First-principles data

- Zr<sub>11</sub>N<sub>12</sub> (#162): DFT-r2SCAN net magnetization 0.00 μB per atom
- SrCa2SbI3 (P4/mmm): DFT-r2SCAN net magnetization 0.00 μB per atom